AgFe3S2O14H6 in R-3m, No. 166, 300 K by r²SCAN+U -> κ_ph 1.0 W/m·K, phonon thermal conductivity of the isotopically pure crystal 1.0 W/m·K, polycrystalline lattice thermal conductivity (100 nm grain size) 1.0 W/m·K, lattice component of thermal diffusivity 0.41 mm²/s, heat-capacity-weighted relative anharmonic linewidth (% of phonon frequency) 4.4, cubic force at classical thermal amplitudes (% of harmonic) 15
SrCaC2O6 in Pmc2_1, No. 26, 300 K by r2SCAN meta-GGA -> lattice thermal conductivity along the a axis 1.5 W/m·K, lattice thermal conductivity along the b axis 1.8 W/m·K, LTC along the c-axis 2.0 W/m·K
PdS2O7 in P2_1/c, No. 14, 300 K by r2SCAN meta-GGA -> κ_ph 2.4 W/m·K, phonon thermal conductivity of the isotopically pure crystal 2.4 W/m·K, polycrystalline lattice thermal conductivity (100 nm grain size) 1.8 W/m·K, lattice component of thermal diffusivity 1.2 mm²/s, heat-capacity-weighted relative anharmonic linewidth (% of phonon frequency) 2.4
Mn2Ru(CN)6 in P-31m, at 300 K by r2SCAN meta-GGA -> lattice thermal conductivity along the a axis 3.6 W/m·K, lattice thermal conductivity along the b axis 3.6 W/m·K, LTC along the c-axis 4.4 W/m·K